Computed values

gas-phase dissociation ZrCp(NH2)2⁺ → ZrCp(NH2)⁺ + NH2 | ωB97M-V//ωB97X-D3(BJ) (remark: not checked against measurements) | E_diss at 0 K 4.41 eV
gas-phase dissociation IrCp(CO)(PF3)⁻ → IrCp(PF3)⁻ + CO | ωB97M-V//ωB97X-D3(BJ) (remark: not checked against measurements) | E_diss at 0 K 1.48 eV
gas-phase dissociation BMe2(AsH3)⁺ → BMe(AsH3) + CH3⁺ | ωB97M-V//ωB97X-D3(BJ) (remark: not checked against measurements; a ground state's spin is unsure) | E_diss at 0 K 8.01 eV
the gas-phase dissociation FeI(CO)2⁺ → Fe(CO)2⁺ + I | ωB97M-V//ωB97X-D3(BJ) (remark: not checked against measurements) | E_diss at 0 K 1.57 eV